First-principles data

RPBE//rev-vdW-DF2 gives atomic H on Me-amd-precovered (2.5 nm⁻²) Ir(111) (1.61 nm² cell, Me-amd: N,N'-dimethylacetamidinate) (remark: the same calculation in rev-vdW-DF2 missed its lab check on clean surfaces) a formation energy (against H2(g)) of -0.29 eV.
optB88-vdW//rev-vdW-DF2 gives COOH(ads) on F-precovered Ru(0001) with an F areal density of 11.8 × 10^14 cm⁻² (supercell area of 1.02 nm²) (remark: the same calculation in rev-vdW-DF2 missed its lab check on clean surfaces) a formation energy (against H2O(g), CH4(g) and H2(g)) of 1.67 eV and a change in adsorption energy from the clean surface (positive if weaker) of 0.71 eV.
optB88-vdW//rev-vdW-DF2 predicts that C2H5(ads) on Rh(111) precovered with cyclopentadienyl (Cp) groups at 1.9 per nm² (supercell area of 1.57 nm²) (remark: the same calculation in rev-vdW-DF2 missed its lab check on clean surfaces) has a formation energy (against CH4(g) and H2(g)) of 0.90 eV.
DFT (r2SCAN) gives B on Si's site near the interface of SiO2 on Si(001) (model 3) (1.5 Å into the amorphous SiO2 from interface 2, at a site bonded to 4 O, Fermi level at the VBM of Si, against α-rhombohedral B and Si) (remark: one site in one model; not checked against measurements) a formation energy (charge -1) of 2.62 eV.
DFT (r2SCAN) predicts that an interstitial H defect in the near-interface region of a SiO2/4H-SiC(1-100) stack (1.8 Å into the 4H-SiC from interface 2, bonded to 1 Si at charge +1, bonded to 1 Si at charge -1, Fermi level at the VBM of 4H-SiC, against H2 molecules) (remark: one site in one model; the defect moves or rebonds away from this site; not checked against measurements) has a formation energy (charge +1) of 0.74 eV.